SCAN+rVV10 gives the lanthanum tin lead oxide La4SnPbO10 (space group P2/m) an energy of mixing ΔE_mix (reference states: La2SnO5 and La2PbO5, both in space group Pbam) of 2.251 meV per atom.
r²SCAN predicts that the Zr-Cu-Ga compound Zr2Cu3Ga (space group Fmmm) (remark: doubtful) has a unit-cell edge length a of 5.948 Å, a cell length b of 8.578 Å, a c of 14.85 Å and an average distance between Ga and its 3 nearest neighbours of 2.474 Å.
MACE-MPA-0 (machine-learned potential) predicts that Fe substituting for Rh (site 1 of 3) in Sc2Ir3Rh3B4 (space group P2/m) (1 in 6) has a substitutional energy of 0.84 eV.
HSE gives the (001) surface of SrOsO3 (space group C2/m) (8.2 Å film) a computed band gap of 0.76 eV.
r²SCAN gives an Ag substitutional on Hg in mercury zinc telluride HgZn3Te4 (space group Pmn21) (1 in 4) a unit-cell edge length a of 8.715 Å, a cell length b of 7.595 Å, a c of 7.216 Å, an average bond length at the dopant site (4 nearest neighbors) of 2.770 Å and a volumetric strain based on volume per atom of -0.916 %.
r²SCAN gives a neutral N monovacancy (next to 1 Ge) in Sn3GeSi2N8 (space group R3m) (28-atom cell) (remark: doubtful: the result may have an error that comes from the set-up or the analysis) a mean outward NN displacement Δr around the defect of -0.103 Å.
EV93 gives the Zr-Ir-Co compound Zr2IrCo3 (space group R-3m) a DOS within ~0.4 eV of EF of 1.218 states/eV per atom.
r²SCAN gives a neutral Zr-on-Sc antisite in Sc6ZrS8 (space group Fm-3m) (30-atom cell) a DOS within ~0.4 eV of EF of 0.488 states/eV per atom.